Computed values

formula  space group  system  theory  remark  result
Bi2Sb2S3Te3  -  isolated sheet  MACE-MPA-0+D3(BJ) (machine-learned potential)  -  highest Γ-point phonon frequency of the simulation cell 252.6 1/cm
BaSrTiSnO6  I-4  -  GGA-PBEsol  -  highest Γ-point phonon frequency of the simulation cell 772.8 1/cm
spinel SiGe2N4  -  -  GGA-PBEsol  -  highest Γ-point phonon frequency of the simulation cell 856.2 1/cm; ΔH_mix relative to Ge3N4 (Fd-3m) and Si3N4 (Fd-3m) 83.17 meV/atom
molybdenum tungsten oxide MoW2O9  Cmmm  -  PET-OMat-S (machine-learned potential)  -  highest Γ-point phonon frequency of the simulation cell 933.9 1/cm
HfZrSi2O8  I-4m2  -  MACE-MPA-0+D3(BJ) (machine-learned potential)  -  highest Γ-point phonon frequency of the simulation cell 978.7 1/cm; ΔH_mix relative to HfSiO4 (I41/amd) and ZrSiO4 (I41/amd) 0.395 meV/atom
CuAu-ordered Ga2AsP  -  -  SevenNet-l3i5 (machine-learned potential)  -  highest Γ-point phonon frequency of the simulation cell 318.6 1/cm; ΔH_mix relative to GaAs (F-43m) and GaP (F-43m) 0.048 meV/atom
KBiO3  R-3c  -  MACE-MPA-0+D3(BJ) (machine-learned potential)  -  highest Γ-point phonon frequency of the simulation cell 654.0 1/cm
Ba3Sr3Pb2SO  I-42m  -  SevenNet-0 (machine-learned potential)  -  highest Γ-point phonon frequency of the simulation cell 263.6 1/cm
Al2AsP  P-4m2  -  GGA-PBE  -  highest Γ-point phonon frequency of the simulation cell 403.0 1/cm
Ga4SbP3  P-43m  -  r²SCAN  -  highest Γ-point phonon frequency of the simulation cell 342.7 1/cm
Si2GeO6  C2  -  SevenNet-0 (machine-learned potential)  -  highest Γ-point phonon frequency of the simulation cell 1084 1/cm; ΔH_mix relative to SiO2 (P3221) and GeO2 (P3221) 12.70 meV/atom
aluminum gallium nitride AlGa3N4  Pm-3m  -  GGA-PBEsol  -  highest Γ-point phonon frequency of the simulation cell 602.8 1/cm; ΔH_mix relative to AlN (Fm-3m) and GaN (Fm-3m) 25.21 meV/atom
sodium lithium silver chloride NaLiAg2Cl4  Pmm2  -  PET-MAD-S 1.6 (machine-learned potential)  -  highest Γ-point phonon frequency of the simulation cell 230.4 1/cm; ΔH_mix relative to NaAgCl2 (Pmmn) and LiAgCl2 (Pmmn) 8.806 meV/atom
InGaPAs  I212121  -  GGA-PBE  -  highest Γ-point phonon frequency of the simulation cell 324.3 1/cm; ΔH_mix relative to In2PAs (P-4m2) and Ga2PAs (P-4m2) 9.253 meV/atom
K2SeS2  Cmc21  -  r²SCAN+D3(BJ)  -  highest Γ-point phonon frequency of the simulation cell 377.0 1/cm; ΔH_mix relative to K2S3 (Cmc21) and K2Se3 (Cmc21) -6.258 meV/atom
Na4MgTe2BrCl  I4mm  -  PBE+D3(BJ)  doubtful  highest Γ-point phonon frequency of the simulation cell 298.7 1/cm